Within r²SCAN+rVV10, Mn4SnTe2 (space group I4/mmm, No. 139) is found to have an energy of formation of -0.28 eV/atom.
Within DFT (r2SCAN), ScVFe4Si4 (space group Pmc21) is found to have a net moment of 0.00 μB/atom.